Calculations on a (010)-oriented orthorhombic W3Ag surface (space group Immm) (6.6-Å-thick slab) with optB88-vdW yield a workfunction of 5.18 eV. With DFT-PBEsol, we obtain for a (101)-oriented tetragonal Sc3Au2Cu surface (space group P4/mmm) (9.4-Å-thick slab) a workfunction of 3.66 eV. Calculations on a (100)-oriented monoclinic NbPt2Pd6 surface (space group C2/m) (11.1-Å-thick slab) with HSE12s yield a workfunction of 4.75 eV. Calculations on a (001)-oriented orthorhombic Pd8CuSi2 surface (space group Immm) (17.1-Å-thick slab) with DFT-r2SCAN yield a workfunction of 5.02 eV. With DFT-HSE06, we obtain for a (10-10)-oriented hexagonal ZrPd2Sb surface (space group P63/mmc) (7.7-Å-thick slab) a workfunction of 3.81 eV. With DFT-HSE06, we obtain for a slab cut parallel to the (100) plane of VGeSb (ca. 7 Å thick, in the ordered crystal's own setting, outermost V sites occupied by Nb) (remark: doubtful) a workfunction of 4.21 eV. Calculations on a (010)-oriented orthorhombic BaPtBi3 surface (space group Pmn21) (6.5-Å-thick slab) with DFT-PBEsol yield a workfunction of 3.33 eV. Calculations on the (11-20) surface of Sc4InSnC2 (space group P-6m2) (5.0 Å film) with r²SCAN+SOC yield a workfunction of 3.32 eV. With DFT (LDA), we obtain for a (10-11)-oriented rhombohedral Nb3N2 surface (space group R-3c) (8.7-Å-thick slab) a workfunction of 3.23 eV. Calculations on a (110)-oriented monoclinic Pt2Ni5Ga2 surface (space group C2/m) (10.1-Å-thick slab) with DFT-r2SCAN yield a workfunction of 4.93 eV. Calculations on a (10-10)-oriented hexagonal LaCoZn surface (space group P-62m) (12.1-Å-thick slab) with optPBE-vdW yield a workfunction of 3.13 eV. Calculations on a (110) film of Ta3In (about 7 Å thick, with Mg for the outermost In) with DFT-HSE06 yield a workfunction of 4.76 eV. Calculations on a (110)-oriented monoclinic Pd5Te surface (space group C2/m) (9.2-Å-thick slab) with DFT-PBEsol yield a workfunction of 4.95 eV. Calculations on a (010)-oriented orthorhombic LaPTe surface (space group Pnma) (6.0-Å-thick slab) with r²SCAN+D4 yield a workfunction of 4.11 eV. With DFT-r2SCAN, we obtain for a (11-20)-oriented trigonal Zr2Ni3CuGa2 surface (space group P3m1) (4.1-Å-thick slab) a workfunction of 4.32 eV. With optB88-vdW, we obtain for a (11-20)-oriented trigonal TiTaC surface (space group P3m1) (6.1-Å-thick slab) a workfunction of 3.06 eV.